Computed values

[r²SCAN] Ni6SnTe2 (space group I4mm): shortest Ni–Te bond length = 2.47 angstrom, nearest-neighbour spacing d(Ni–Ni) = 2.59 angstrom, shortest Ni–Sn bond length = 2.59 angstrom
[r²SCAN] Th7Rh3 (space group P63mc): incompressibility = 78 GPa
[r²SCAN] RuPtP (space group Pnma): per-atom electron population of the occupied Ru(4d) states = 7.3, occupied Ru 4d band centre relative to E_F = -2.93 eV, per-atom electron population of the occupied Pt(5d) states = 8.8, occupied Pt 5d band centre relative to E_F = -4.17 eV, per-atom electron population of the occupied P(3p) states = 3.3, occupied P 3p band centre relative to E_F = -6.21 eV
[r²SCAN] Fe₃Ni₆Rh (space group P2₁/m): E_form = -0.07 eV per atom
[r²SCAN+rVV10] YTe2Se (space group Cmcm): N(E_F) including spin-orbit coupling = 0.16 per eV per atom
[r²SCAN] Ca2MgAu3Ga4 (space group P-4m2): E_form = -0.57 eV per atom
[r²SCAN] Na₂Cr₃NbSe₈ (space group P2/m): average Bader charge of Na = 0.86 e, average Bader charge of Cr = 1.26 e, average Bader charge of Nb = 1.89 e, average Bader charge of Se = -0.92 e
[r²SCAN] RuO2 (space group Pa-3): L* (CIELAB colour) = 70, CIE a* = 9, yellowness (b*) = 33, CIELAB chroma C* = 34